Simulation summary

Compound & Space group & Method & ⟨V_Bader⟩(Cs) [Å³] & ⟨V_Bader⟩(Sb) [Å³] \\
\hline
Cs3Sb (cesium antimonide) & P6_3/mmc & r2SCAN+rVV10 & 45.2 & 72.4 \\